Calculated properties

Q: What does OFR2 give for CaZnAs [C2/m]?
A: The average electron effective mass is 0.39 mₑ.

Q: What does MACE-MPA-0 (machine-learned potential) give for SnZr3 [P63/mmc] (remark: doubtful: the cell is unstable against strain in DFT)?
A: The G_VRH is 18.67 GPa, the Young's modulus (Voigt–Reuss–Hill average) is 53.10 GPa, the elastic stiffness c11 is 132.4 GPa, the elastic stiffness c12 is 127.0 GPa, the elastic stiffness c13 is 73.12 GPa and the elastic stiffness c33 is 215.0 GPa.

Task: estimate the MACE-MPA-0 (machine-learned potential) result for CrNTi2 [R3m].
Answer: V/N 12.4 A^3/atom

Q: What does HSE give for NbCo4Ti5 [P4/mmm] (remark: doubtful)?
A: The net magnetic moment μ is 0.34 μ_B/atom.

Q: What does MACE-MPA-0 (machine-learned potential) give for Al2Pd5U [I4/mmm]?
A: The ΔHf is -0.69 eV/atom.

Task: estimate the vdW-DF2 result for zinc indium selenide [R3m] (+3% biaxial strain parallel to (0001), zero out-of-plane strain).
Answer: strain energy 13.74 meV/atom and mean in-plane normal stress in the tension-positive convention 2.326 GPa

Task: estimate the SCAN+rVV10 result for gallium orthovanadate [P2/c].
Answer: V/N 9.6 A^3/atom

Task: estimate the r²SCAN+D4 result for BiCu3In2 [Amm2] (remark: doubtful: it includes the strain energy of another functional's geometry).
Answer: ΔHf 0.18 eV/atom